shorted metal-ferroelectric-metal structure of Pca2_1 Hf₀.₅Zr₀.₅O₂(001) with Ti-terminated TiN(111) as top and bottom electrodes, 8 cation planes thick, ordered alloy, rock-salt TiN strained to fit the film, abrupt single-domain model, polarization counted from cubic fluorite, with Ta in place of all the outermost cations and 1/2 O added for each outermost cation at its top interface, polarized toward the top interface by TASK on r2SCAN+rVV10 geometries (remark: not checked against measurements; the reference film became distorted at an interface) => shift of the top interface's electron barrier from the stoichiometric interface's 0.97 eV
SiO₂ on the polar planes of SiC (4H polytype), Si atom (bonded to 4 O at 1.56 to 1.81 Å; 3.0 Å from the defect's centre; 4.8 Å into the amorphous SiO2 from the interface at the C face (000-1) of 4H-SiC) at an O vacancy (charge +2; 2.5 Å into the amorphous SiO2 from the interface at the C face (000-1) of 4H-SiC) in a stack by HSE06 ΔSCF (remark: atoms' shifts narrowly missed their lab check; one small model of the interface; atoms move off their sites; the frozen core made Si's shifts 12% too large in test molecules; not converged with the cell's size) => core-level Si 2p binding-energy shift (relative to the same atom without the defect) 2.12 eV
reaction NiCp(NO)* → Ni(cyclo[CCHCHCHCH])(NO)* + H* on Ni-terminated δ-Ni2Si(100) (axes b < a < c) precovered with 5.7 CH3 per nm², 1.05 nm² surface supercell by r2SCAN+rVV10//rev-vdW-DF2 (remark: the same calculation in rev-vdW-DF2 missed its lab check on clean surfaces' barriers; the layer rearranges into a higher form than its reference, and a lower one may exist) => activation barrier from the adsorbed reactant 1.47 eV, energy of the transition state relative to the gas-phase reactant -0.30 eV
Pbca-type antipolar ZrO₂ with a cation-site Al fraction of 6.25% and a compensating O-site vacancy fraction of 1.56%, dopants filled successively into adjacent cation planes normal to the polar-phase b axis, supercell of Zr₃₀Al₂O₆₃, σ_ij = 0 for all components by DFT (LDA) (remark: not checked against measurements) => energy relative to the polar Pca21 phase -1.8 meV per formula unit
product complex of the vapor-phase ligand redistribution Ru(CH₃)Cl₃ + Al(CH₃)₃ → Ru(CH₃)₂Cl₂ + Al(CH₃)₂Cl, 2S+1 = 1 by ωB97X-D3(BJ) => Ru-Cl distance (bond that the reaction breaks) 2.49 Å, Ru-Cl Mayer bond order (bond that the reaction breaks) 0.51, Al-C distance (bond that the reaction breaks) 3.90 Å, Al-C Mayer bond order (bond that the reaction breaks) 0.00, Ru-C distance (bond that the reaction forms) 1.98 Å, Ru-C Mayer bond order (bond that the reaction forms) 1.14
gaseous ZnCl2(CO), name: carbonyldichlorozinc by G0W0@ωB97X-D3(BJ)//ωB97X-D3(BJ) (remark: not checked against measurements) => binding energy of occupied level 8 (counted from the highest, with levels of like energy grouped) 18.5 eV, binding energy of occupied level 9 (counted from the highest, with levels of like energy grouped) 21.0 eV, binding energy of occupied level 10 (counted from the highest, with levels of like energy grouped) 24.4 eV, binding energy of occupied level 11 (counted from the highest, with levels of like energy grouped) 24.8 eV, binding energy of occupied level 12 (counted from the highest, with levels of like energy grouped) 37.2 eV
bilayer of BiTeI (Te-Bi-I from the bottom) on BiTeI (I-Bi-Te from the bottom) midway between AcB CbA and AcB AcB stacking, anion positions in capital letters, lowest atomic plane first by DFT (LDA) (remark: not checked against measurements) => energy relative to AcB CbA stacking 10.21 meV per unit cell, interlayer spacing between the facing atomic planes 3.080 Å
α-aluminum oxide, interstitial vanadium diffusion, path: the lowest for long-range travel along one line, charge +2 by DFT-HSE06 (remark: the supercell may bias an open shell's anisotropy; not checked against measurements) => slope of the migration barrier with tensile biaxial strain in the (001) plane -115 meV/%, slope of the migration barrier with tensile strain under uniaxial stress along [100] (minimum over orientations) -62 meV/%, slope of the migration barrier with tensile strain under uniaxial stress along [100] (maximum over orientations) -17 meV/%
indium phosphide, complex formed by a phosphorus-on-indium antisite and a phosphorus-on-indium antisite, charge -2, atom: P with 3 In at 2.52 to 2.53 Å, 2.2 Å from the defect by HSE06 ΔSCF on r2SCAN geometries (remark: such values missed their lab check, which had only other elements; one k-point can split like atoms by about 0.3 eV) => core-level P 2p binding-energy shift (relative to the perfect crystal) -1.01 eV
Ge(001)-(2×1) with no spectator adsorbates around the reaction site, reaction CH3* + H* → CH4(g) (recombinative desorption) at the two atoms of one dimer (Ge-CH3 and Sn-H), surface cell area 2.56 nm² by RPBE//r2SCAN+rVV10 (remark: not checked against measurements; the surface rearranged as it relaxed) => reaction energy (to the separated products) -0.18 eV, reaction energy (to the adsorbed products, before desorption) -0.07 eV, desorption energy of the gaseous product -0.11 eV
niobium monocarbide (space group Fm3̄m), vacancy-mediated migration of germanium, substituting for Nb, as a complex with a vacant Nb site by RPBE on r2SCAN geometries (remark: not checked against measurements; the ideal crystal is unstable in this method; activation energies built on it missed their lab check) => migration barrier (in all three dimensions) 4.00 eV, top of the highest hop in which the guest moves (above the lowest guest-vacancy pair) 1.20 eV
adsorbate-free MgO(100), one impact of a neutral 15 eV Ar atom, impinging along the normal 0.1 Å from the top atom (O), path 0.09 Å from O at the top and 0.10 Å from Mg sunk 2.1 Å below the top, 0 K substrate, snapshot at maximum force on the projectile by r2SCAN molecular dynamics (remark: the total energy wasn't well conserved; one trajectory, not a mean) => kinetic energy of the projectile 6.26 eV
CuAu-I ordered InGaAs2 (space group P-4m2), S on As's site next to interstitial H, In and Ga in alternate (001) planes (the real alloy is mostly random), charge 0, Cs symmetry, local vibrational mode: the 4th highest of 5 by DFT-r2SCAN => harmonic wavenumber 285 cm-1, harmonic wavenumber (³⁴S in place of ³²S at the defect's S) 279 cm-1
AlN (0001) face bearing H₂O on one in four first-layer Al atoms and OH on all the others, once Br has displaced 9.0 OH/nm², surface unit cell of 1.00 nm² by HSE06//r2SCAN+rVV10 (remark: a rebuilt layer, which a real surface needn't reach; the polar slab has an unscreened field; the starting surface has a lower form) => highest occupied level of the slab's upper half (relative to vacuum) -7.77 eV, lowest unoccupied level of the slab's upper half (relative to vacuum) -3.44 eV
amorphous GaZnO_x (Ga/Zn = 2/1), O atom (bonded to 3 Ga at 1.89 to 2.08 Å), melt-quench model no. 7, without defects by DFT-r2SCAN (remark: such values missed their lab check; a learned potential made the glass) => quadrupole coupling C_Q of ¹⁷O 5.30 MHz, field-gradient asymmetry η 0.87
silicon, complex formed by substitutional selenium and a hydrogen interstitial defect, charge 0, spin 1/2, about C3v symmetry, nucleus: Si with 4 Si at 2.36 Å, 5.86 Å from the atom with the most spin, mean of 6 alike by DD-PBE0 on HSE06 geometries (remark: the cell is far too small for this state) => net spin on the atom (in its Voronoi cell) 0.009 electrons
monoclinic (P21/c) Hf0.5Zr0.5O2 with Se on 1.56% of the anion sites, stress-free, one quasi-random Hf16Zr16O63Se cell by r2SCAN+rVV10 => monoclinic angle 99.0 degrees, volume per cation site 34.82 Å³
tin-doped HfO₂ in the polar Pca2_1 phase, Sn on 6.25% of cation sites, biaxially strained (-2%) (111) film, single Hf₃₀Sn₂O₆₄ SQS, coherent polarization reversal by exchange of the polar and nonpolar spacer layers by DFT-PBEsol (remark: not checked against measurements) => energy of the reversed state relative to the start, with the dopants left in place 0.0 meV per formula unit, spontaneous polarization (half the charge switched along c) 57.4 μC/cm²
hydroxylated hexagonal La2O3(0001), with 10.0 OH per nm², O atom (in C2H3O2; bonded to C, and to La of the surface; accepting an H bond from O) of the adsorbed product of the step OH* + AcOH → OAc* + H2O, coverage 0.83 per nm² by r2SCAN on r2SCAN+rVV10 geometries (remark: one of several forms of this termination; the surface is metastable, as it has a lower form; the product may have lower forms) => Bader charge of O (ground state) -1.26 e
diffusion of the interstitial H along the coincidence interface of Al-terminated θ-CuAl2(001) with O-terminated α-quartz SiO2(0001), 3:5 coincidence cell, rotation angle 15°, SiO₂ strained by 3.5% and -0.4% by DFT-r2SCAN (remark: this method missed its lab check; an idealized interface) => segregation energy from the same defect in bulk CuAl2 (negative if bound) -0.73 eV
amorphous InGaO_x (In/Ga = 1/2), In atom (bonded to 4 O; to 5 O without the defect; 2.53 Å from the defect) at an O vacancy (charge 0; the missing O was bonded to 2 In and 1 Ga; nearest metals In at 1.8 Å, Ga at 1.8 Å, In at 2.5 Å, Ga at 3.6 Å and Ga at 3.6 Å) by HSE06 on r2SCAN geometries (remark: such values missed their lab check, which had only other elements; a learned potential made the glass) => quadrupole coupling C_Q of ¹¹⁵In -360 MHz
W (space group Im-3m), randomly placed Ga atoms on W sites, 12.0 per 100 lattice sites by DFT-PBEsol => root-mean-square displacement of the atoms from their lattice sites 0.04 Å, largest principal strain against the perfect crystal at equal volume (in any cell, uncertain by up to 2 points) 0.2 %
gas-phase oxidative addition TaHCp2 + NH3 → TaH2(NH2)Cp2 by ωB97M-V//ωB97X-D3(BJ) (remark: this method missed its lab check on transition metals' reaction enthalpies; strong spin-orbit coupling is left out) => reaction enthalpy at 298 K -85.5 kJ/mol, Gibbs energy of reaction at 100 °C and 1 bar -22.4 kJ/mol, Gibbs energy of reaction at 200 °C and 1 bar -5.6 kJ/mol, Gibbs energy of reaction at 300 °C and 1 bar 11.0 kJ/mol, Gibbs energy of reaction at 400 °C and 1 bar 27.4 kJ/mol
gaseous TaCl4(hfac), name: tetrachloro(hexafluoroacetylacetonato)tantalum by binary-encounter-Bethe (BEB) theory on G0W0 levels//ωB97X-D3(BJ) (remark: not checked against measurements) => peak total electron-impact ionization cross section 34.4 Å², electron energy at the peak of the ionization cross section 88 eV